DFT results

With Boltzmann equation in r²SCAN, with Mg's mass set to 9, we obtain for Be1 Mg1 Te2 (I-42d) (temperature: 300, mass of: Mg, mass: 9.0) an average lattice thermal conductivity at room temperature (BTE, r2SCAN) with the atomic mass of one element changed of 16.43 W/(m·K), a maximum directional κ_L at room temperature from the r2SCAN phonon Boltzmann transport equation with one element's mass modified of 16.77 W/(m·K), a κ_lat along the lowest-conductivity axis (T = 300 K, BTE, r²SCAN, mass of one atomic species changed) of 15.74 W/(m·K), a lattice thermal conductivity anisotropy κ_max/κ_min at room temperature with one element's mass changed (BTE, r2SCAN) of 1.07, a direction-averaged κ_L at room temperature without isotope scattering (r2SCAN phonon BTE, modified atomic mass for one element) of 18.03 W/(m·K) and an average frequency-normalised phonon broadening at room temperature from Boltzmann transport in r2SCAN with a modified mass for one element of 0.68 %. With Boltzmann equation in r²SCAN, with Sr's mass set to 137.3, we obtain for Mn2 P2 Sr1 (I4/mmm) (temperature: 300, mass of: Sr, mass: 137.3) (remark: without scattering by spins) an average lattice thermal conductivity at room temperature (BTE, r2SCAN) with the atomic mass of one element changed of 4.51 W/(m·K), a maximum directional κ_L at room temperature from the r2SCAN phonon Boltzmann transport equation with one element's mass modified of 5.48 W/(m·K), a κ_lat along the lowest-conductivity axis (T = 300 K, BTE, r²SCAN, mass of one atomic species changed) of 2.55 W/(m·K), a lattice thermal conductivity anisotropy κ_max/κ_min at room temperature with one element's mass changed (BTE, r2SCAN) of 2.15, a direction-averaged κ_L at room temperature without isotope scattering (r2SCAN phonon BTE, modified atomic mass for one element) of 4.52 W/(m·K) and a κ_L along a at room temperature (BTE, r2SCAN, one element's mass modified) of 5.48 W/(m·K). Calculations on Ga1 La3 Te2 (C2/m) (temperature: 300, mass of: Te, mass: 50.0) with Boltzmann equation in r²SCAN, with Te's mass set to 50 (remark: without scattering by electrons; metallic, and in good metals electrons carry most of the heat; the lattice part leaves out scattering by electrons, so may be too high) yield an average lattice thermal conductivity at room temperature (BTE, r2SCAN) with the atomic mass of one element changed of 7.94 W/(m·K), a maximum directional κ_L at room temperature from the r2SCAN phonon Boltzmann transport equation with one element's mass modified of 8.59 W/(m·K), a κ_lat along the lowest-conductivity axis (T = 300 K, BTE, r²SCAN, mass of one atomic species changed) of 7.51 W/(m·K), a lattice thermal conductivity anisotropy κ_max/κ_min at room temperature with one element's mass changed (BTE, r2SCAN) of 1.14, a direction-averaged κ_L at room temperature without isotope scattering (r2SCAN phonon BTE, modified atomic mass for one element) of 7.97 W/(m·K) and a κ_L along a at room temperature (BTE, r2SCAN, one element's mass modified) of 8.48 W/(m·K). With Boltzmann equation in r²SCAN+rVV10, with S's mass set to 79, we obtain for CdAlSbS (R3m) (temperature: 300, mass of: S, mass: 79.0) an average lattice thermal conductivity at room temperature (BTE, r2SCAN) with the atomic mass of one element changed of 7.87 W/(m·K), a maximum directional κ_L at room temperature from the r2SCAN phonon Boltzmann transport equation with one element's mass modified of 8.21 W/(m·K), a κ_lat along the lowest-conductivity axis (T = 300 K, BTE, r²SCAN, mass of one atomic species changed) of 7.20 W/(m·K), a lattice thermal conductivity anisotropy κ_max/κ_min at room temperature with one element's mass changed (BTE, r2SCAN) of 1.14, a direction-averaged κ_L at room temperature without isotope scattering (r2SCAN phonon BTE, modified atomic mass for one element) of 8.00 W/(m·K) and an average frequency-normalised phonon broadening at room temperature from Boltzmann transport in r2SCAN with a modified mass for one element of 1.02 %. Calculations on Sn1 Te4 Zr1 (Cmc21) (temperature: 300, mass of: Zr, mass: 300.0) with Boltzmann equation in r²SCAN+rVV10, with Zr's mass set to 300 yield an average lattice thermal conductivity at room temperature (BTE, r2SCAN) with the atomic mass of one element changed of 2.61 W/(m·K), a maximum directional κ_L at room temperature from the r2SCAN phonon Boltzmann transport equation with one element's mass modified of 5.25 W/(m·K), a κ_lat along the lowest-conductivity axis (T = 300 K, BTE, r²SCAN, mass of one atomic species changed) of 0.77 W/(m·K), a lattice thermal conductivity anisotropy κ_max/κ_min at room temperature with one element's mass changed (BTE, r2SCAN) of 6.83, a direction-averaged κ_L at room temperature without isotope scattering (r2SCAN phonon BTE, modified atomic mass for one element) of 2.65 W/(m·K) and an average frequency-normalised phonon broadening at room temperature from Boltzmann transport in r2SCAN with a modified mass for one element of 1.26 %. With Boltzmann equation in r²SCAN, with Na's mass set to 6.9, we obtain for chalcopyrite NaPN2 (I-42d) (temperature: 300, grain: 20, mass of: Na, mass: 6.9) an average lattice thermal conductivity at room temperature (BTE, r2SCAN) with the atomic mass of one element changed of 29.04 W/(m·K), a maximum directional κ_L at room temperature from the r2SCAN phonon Boltzmann transport equation with one element's mass modified of 30.59 W/(m·K), a κ_lat along the lowest-conductivity axis (T = 300 K, BTE, r²SCAN, mass of one atomic species changed) of 25.95 W/(m·K), a lattice thermal conductivity anisotropy κ_max/κ_min at room temperature with one element's mass changed (BTE, r2SCAN) of 1.18, a direction-averaged κ_L at room temperature without isotope scattering (r2SCAN phonon BTE, modified atomic mass for one element) of 29.06 W/(m·K) and an average frequency-normalised phonon broadening at room temperature from Boltzmann transport in r2SCAN with a modified mass for one element of 0.91 %. Calculations on AgPN2 (I-42d) (temperature: 300, mass of: Ag, mass: 63.5) with Boltzmann equation in r²SCAN+rVV10, with Ag's mass set to 63.5 yield an average lattice thermal conductivity at room temperature (BTE, r2SCAN) with the atomic mass of one element changed of 14.13 W/(m·K), a maximum directional κ_L at room temperature from the r2SCAN phonon Boltzmann transport equation with one element's mass modified of 14.16 W/(m·K), a κ_lat along the lowest-conductivity axis (T = 300 K, BTE, r²SCAN, mass of one atomic species changed) of 14.12 W/(m·K), a lattice thermal conductivity anisotropy κ_max/κ_min at room temperature with one element's mass changed (BTE, r2SCAN) of 1.00, a direction-averaged κ_L at room temperature without isotope scattering (r2SCAN phonon BTE, modified atomic mass for one element) of 14.17 W/(m·K) and an average frequency-normalised phonon broadening at room temperature from Boltzmann transport in r2SCAN with a modified mass for one element of 1.50 %. Calculations on Nd3 O6 Pb1 (R-3) (temperature: 300, mass of: Pb, mass: 88.9) with Boltzmann equation in r²SCAN, with Pb's mass set to 88.9 yield an average lattice thermal conductivity at room temperature (BTE, r2SCAN) with the atomic mass of one element changed of 4.79 W/(m·K), a maximum directional κ_L at room temperature from the r2SCAN phonon Boltzmann transport equation with one element's mass modified of 4.95 W/(m·K), a κ_lat along the lowest-conductivity axis (T = 300 K, BTE, r²SCAN, mass of one atomic species changed) of 4.72 W/(m·K), a lattice thermal conductivity anisotropy κ_max/κ_min at room temperature with one element's mass changed (BTE, r2SCAN) of 1.05, a direction-averaged κ_L at room temperature without isotope scattering (r2SCAN phonon BTE, modified atomic mass for one element) of 4.81 W/(m·K) and an average frequency-normalised phonon broadening at room temperature from Boltzmann transport in r2SCAN with a modified mass for one element of 2.47 %.